Relaxed structures from a DFT study of As on Si's site next to N on C's site in SiC (P63mc)

They can include metastable forms and reference structures, such as a clean host or a free molecule. Learned potentials proposed many of the starting structures, and made any amorphous part.

A periodic cell (AsC199NSi199), relaxed in r2SCAN:
400
Lattice="15.3894 0 0 -7.6947 13.3276 0 0 0 20.1543" pbc="T T T"
Si 0 -0.001 0.001
Si 3.078 -0.001 0.002
Si 6.155 -0.001 0.001
Si 9.233 -0.001 -0.001
Si 12.311 -0.001 -0.001
Si -1.54 2.665 0.002
Si 1.539 2.665 0.005
Si 4.616 2.665 0.005
Si 7.695 2.665 0.002
Si 10.772 2.665 0
Si -3.078 5.33 -0.001
Si -0.001 5.332 0.001
Si 3.078 5.332 0.002
Si 6.156 5.332 0.001
Si 9.234 5.33 -0.001
Si 1.538 7.998 -0.002
Si 4.617 7.998 -0.002
Si -6.156 10.662 -0.002
Si -3.078 10.662 -0.002
C 1.541 2.66 1.896
C 4.614 2.66 1.896
C 7.694 2.662 1.891
C 10.772 2.662 1.889
C 13.851 2.662 1.891
C 0.001 5.327 1.889
C 3.078 5.329 1.89
C 6.155 5.327 1.889
C 9.233 5.327 1.888
C 12.312 5.327 1.888
C -1.538 7.991 1.884
C 1.539 7.995 1.887
C 4.616 7.995 1.887
C 7.694 7.991 1.884
C 10.772 7.991 1.885
C -3.077 10.659 1.888
C 0.001 10.66 1.885
C 3.078 10.661 1.886
C 6.154 10.66 1.885
C 9.233 10.659 1.888
C -7.694 13.324 1.891
C -4.617 13.323 1.892
C -1.54 13.324 1.891
C 1.538 13.325 1.889
C 4.617 13.325 1.889
Si 0 1.773 2.522
Si 3.078 1.767 2.53
Si 6.155 1.773 2.522
Si 9.233 1.774 2.52
Si 12.312 1.774 2.52
Si -1.539 4.439 2.52
Si 1.54 4.438 2.521
Si 4.615 4.438 2.521
Si 7.694 4.439 2.52
Si 10.772 4.439 2.519
Si -3.078 7.103 2.517
Si 0.001 7.104 2.517
Si 3.078 7.106 2.518
Si 6.154 7.104 2.517
Si 9.233 7.103 2.517
Si -4.617 9.767 2.514
Si -1.536 9.767 2.512
Si 1.539 9.771 2.517
Si 4.616 9.771 2.517
Si 7.691 9.767 2.512
Si -6.155 12.435 2.523
Si -3.08 12.435 2.523
Si -0.001 12.436 2.519
Si 3.078 12.437 2.519
Si 6.156 12.436 2.519
C 0.001 1.772 4.417
C 3.078 1.757 4.435
C 6.154 1.772 4.417
C 9.232 1.773 4.416
C 12.312 1.773 4.416
C -1.537 4.437 4.415
C 1.541 4.435 4.416
C 4.614 4.435 4.416
C 7.693 4.437 4.415
C 10.772 4.437 4.415
C -3.077 7.1 4.412
C 0.004 7.1 4.411
C 3.078 7.104 4.413
C 6.152 7.1 4.411
C 9.232 7.1 4.412
C -4.617 9.763 4.407
C -1.531 9.761 4.403
C 1.54 9.769 4.413
C 4.615 9.77 4.413
C 7.687 9.761 4.403
C -6.156 12.429 4.421
C -3.079 12.429 4.421
C -0.001 12.434 4.415
C 3.078 12.436 4.414
C 6.157 12.434 4.415
Si -1.537 2.66 5.04
Si 1.54 2.659 5.043
Si 4.615 2.659 5.043
Si 7.693 2.661 5.04
Si 10.772 2.66 5.038
Si 0.003 5.324 5.037
Si 3.078 5.327 5.039
Si 6.152 5.324 5.037
Si 9.232 5.324 5.037
Si 12.313 5.324 5.037
Si -1.535 7.986 5.033
Si 1.54 7.992 5.036
Si 4.616 7.992 5.036
Si 7.69 7.986 5.033
Si 10.772 7.987 5.035
Si -3.068 10.644 5.021
Si 9.224 10.644 5.021
Si 0.001 10.655 5.034
Si 3.078 10.659 5.037
Si 6.155 10.655 5.034
Si -1.54 13.323 5.039
Si 1.538 13.323 5.038
Si 4.617 13.323 5.038
Si 7.696 13.323 5.039
Si -4.617 13.302 5.069
C -1.536 2.66 6.93
C 1.543 2.658 6.931
C 4.612 2.658 6.931
C 7.691 2.66 6.93
C 10.772 2.658 6.928
C 0.006 5.322 6.925
C 3.078 5.329 6.927
C 6.15 5.322 6.925
C 9.231 5.32 6.926
C 12.314 5.32 6.926
C -1.532 7.978 6.92
C 1.54 7.993 6.925
C 4.615 7.993 6.925
C 7.687 7.978 6.92
C 10.772 7.981 6.925
C -3.055 10.629 6.895
C 9.21 10.629 6.895
C 0 10.656 6.924
C 3.078 10.66 6.927
C 6.156 10.656 6.924
C -7.692 13.324 6.928
C -1.542 13.324 6.928
C 1.537 13.323 6.927
C 4.618 13.323 6.927
C -4.617 13.271 6.999
Si -4.617 11.423 7.529
Si -1.545 11.543 7.541
Si 7.701 11.543 7.541
Si 1.538 0.885 7.568
Si 4.617 0.885 7.568
Si 7.693 0.883 7.558
Si 10.772 0.882 7.557
Si 13.852 0.883 7.558
Si 9.232 3.545 7.559
Si 12.313 3.545 7.559
Si 0.003 3.55 7.563
Si 3.078 3.554 7.563
Si 6.152 3.55 7.563
Si -1.533 6.206 7.556
Si 1.539 6.217 7.558
Si 4.616 6.217 7.558
Si 7.689 6.206 7.556
Si 10.772 6.204 7.556
Si -3.071 8.856 7.555
Si -0.001 8.877 7.554
Si 3.078 8.883 7.556
Si 6.157 8.877 7.554
Si 9.226 8.856 7.555
Si 1.536 11.546 7.554
Si 4.619 11.546 7.554
N -4.617 10.942 9.197
C 10.772 6.189 9.45
C -3.042 8.801 9.449
C 9.197 8.801 9.449
C -1.591 11.548 9.436
C 7.746 11.548 9.436
C 7.691 0.883 9.454
C 10.772 0.881 9.453
C 13.854 0.883 9.454
C 1.483 0.981 9.461
C 4.672 0.981 9.461
C 9.232 3.541 9.454
C 12.313 3.541 9.454
C -0.007 3.573 9.459
C 3.078 3.576 9.46
C 6.162 3.573 9.459
C -1.532 6.197 9.451
C 1.537 6.227 9.455
C 4.618 6.227 9.455
C 7.687 6.197 9.451
C -0.002 8.882 9.45
C 3.078 8.888 9.452
C 6.158 8.882 9.45
C 1.527 11.549 9.451
C 4.628 11.549 9.451
Si -3.1 10.571 10.017
Si 9.255 10.571 10.017
Si 0.003 0.001 10.08
As 3.078 0.05 10.144
Si 6.153 0.001 10.08
Si -1.534 2.665 10.078
Si 1.532 2.715 10.096
Si 4.624 2.715 10.096
Si 7.689 2.665 10.078
Si 10.772 2.658 10.076
Si 0 5.335 10.079
Si 3.078 5.348 10.081
Si 6.156 5.335 10.079
Si 9.229 5.316 10.075
Si 12.315 5.316 10.075
Si -1.521 7.96 10.077
Si 1.539 8.003 10.075
Si 4.616 8.003 10.075
Si 7.676 7.96 10.077
Si 10.772 7.96 10.065
Si -0.022 10.661 10.068
Si 3.078 10.663 10.074
Si 6.177 10.661 10.068
Si 1.536 13.326 10.075
Si 4.619 13.326 10.075
C -6.126 10.678 11.918
C -3.108 10.678 11.918
C 0.007 0.007 11.966
C 6.148 0.007 11.966
C 9.231 0.003 11.965
C 12.314 0.003 11.965
C -1.537 2.668 11.968
C 1.536 2.695 11.984
C 4.619 2.695 11.984
C 7.692 2.668 11.968
C 10.772 2.665 11.966
C -3.077 5.329 11.965
C -0.002 5.344 11.97
C 3.078 5.347 11.973
C 6.157 5.344 11.97
C 9.233 5.329 11.965
C -1.539 7.999 11.966
C 1.537 8.006 11.966
C 4.618 8.006 11.966
C 7.695 7.999 11.966
C 10.772 7.992 11.959
C -0.01 10.67 11.957
C 3.078 10.669 11.963
C 6.165 10.67 11.957
C 3.078 0.087 12.1
Si 0.005 1.789 12.602
Si 3.078 1.841 12.648
Si 6.151 1.789 12.602
Si 9.232 1.78 12.597
Si 12.313 1.78 12.597
Si -1.538 4.447 12.598
Si 7.693 4.447 12.598
Si 10.772 4.443 12.595
Si 1.535 4.465 12.608
Si 4.62 4.465 12.608
Si -3.078 7.107 12.593
Si -0.001 7.118 12.601
Si 3.078 7.122 12.599
Si 6.157 7.118 12.601
Si 9.234 7.107 12.593
Si -4.617 9.773 12.583
Si -1.553 9.783 12.574
Si 1.534 9.782 12.591
Si 4.621 9.782 12.591
Si 7.708 9.783 12.574
Si -0.005 12.445 12.594
Si 3.078 12.444 12.595
Si 6.16 12.445 12.594
Si -6.154 12.45 12.604
Si -3.08 12.45 12.604
C 0.004 1.785 14.499
C 3.078 1.814 14.532
C 6.151 1.785 14.499
C 9.232 1.781 14.493
C 12.312 1.781 14.493
C -1.538 4.447 14.494
C 7.693 4.447 14.494
C 10.772 4.445 14.491
C 1.537 4.459 14.502
C 4.618 4.459 14.502
C -3.079 7.111 14.489
C -0.001 7.117 14.495
C 3.078 7.119 14.495
C 6.157 7.117 14.495
C 9.234 7.111 14.489
C -4.617 9.778 14.482
C -1.548 9.783 14.477
C 1.536 9.782 14.488
C 4.619 9.782 14.488
C 7.703 9.783 14.477
C -6.156 12.444 14.496
C -3.078 12.444 14.496
C -0.003 12.446 14.49
C 3.078 12.445 14.49
C 6.158 12.446 14.49
Si 0 0.007 15.118
Si 3.078 0.017 15.116
Si 6.155 0.007 15.118
Si 9.233 0.005 15.114
Si 12.312 0.005 15.114
Si -1.538 2.671 15.118
Si 1.536 2.684 15.134
Si 4.619 2.684 15.134
Si 7.694 2.671 15.118
Si 10.772 2.669 15.115
Si -3.079 5.334 15.115
Si -0.003 5.341 15.12
Si 3.078 5.344 15.123
Si 6.158 5.341 15.12
Si 9.234 5.334 15.115
Si -4.617 8 15.11
Si -1.543 8.004 15.109
Si 1.538 8.005 15.116
Si 4.618 8.005 15.116
Si 7.698 8.004 15.109
Si -6.153 10.667 15.114
Si -3.082 10.667 15.114
Si -0.005 10.668 15.108
Si 3.078 10.668 15.112
Si 6.16 10.668 15.108
C 0.001 0.004 17.006
C 3.078 0.006 17.007
C 6.155 0.004 17.006
C 9.233 0.003 17.003
C 12.312 0.003 17.003
C -1.539 2.669 17.007
C 1.534 2.674 17.019
C 4.621 2.674 17.019
C 7.695 2.669 17.007
C 10.772 2.668 17.005
C -3.079 5.334 17.004
C -0.002 5.336 17.009
C 3.078 5.337 17.01
C 6.157 5.336 17.009
C 9.234 5.334 17.004
C -4.617 8 17.001
C -1.541 8.002 17
C 1.538 8.001 17.004
C 4.617 8.001 17.004
C 7.696 8.002 17
C -6.155 10.665 17.003
C -3.08 10.665 17.003
C -0.003 10.665 16.999
C 3.078 10.665 17.001
C 6.158 10.665 16.999
Si 1.538 0.894 17.639
Si 4.617 0.894 17.639
Si 7.694 0.891 17.636
Si 10.772 0.89 17.634
Si 13.85 0.891 17.636
Si -0.003 3.559 17.643
Si 3.078 3.56 17.643
Si 6.158 3.559 17.643
Si 9.234 3.556 17.636
Si 12.311 3.556 17.636
Si -1.541 6.224 17.634
Si 1.538 6.224 17.638
Si 4.618 6.224 17.638
Si 7.696 6.224 17.634
Si 10.772 6.222 17.633
Si -3.079 8.888 17.633
Si -0.002 8.889 17.632
Si 3.078 8.889 17.634
Si 6.157 8.889 17.632
Si 9.234 8.888 17.633
Si -4.617 11.555 17.634
Si -1.54 11.554 17.634
Si 1.538 11.553 17.631
Si 4.617 11.553 17.631
Si 7.696 11.554 17.634
C 1.539 0.889 19.535
C 4.616 0.889 19.535
C 7.694 0.888 19.532
C 10.772 0.888 19.53
C 13.851 0.888 19.532
C -0.001 3.555 19.537
C 3.078 3.555 19.537
C 6.156 3.555 19.537
C 9.234 3.554 19.531
C 12.311 3.554 19.531
C -1.54 6.22 19.529
C 1.538 6.221 19.532
C 4.617 6.221 19.532
C 7.695 6.22 19.529
C 10.772 6.219 19.529
C -3.079 8.885 19.529
C -0.001 8.886 19.528
C 3.078 8.886 19.529
C 6.156 8.886 19.528
C 9.234 8.885 19.529
C -4.617 11.551 19.53
C -1.54 11.551 19.529
C 1.538 11.551 19.527
C 4.617 11.551 19.527
C 7.695 11.551 19.529
Si -4.617 7.995 20.151
Si -1.54 7.996 20.151
Si 7.695 7.996 20.151
Si 0 10.662 20.151
Si 3.078 10.662 20.151
Si 6.155 10.662 20.151
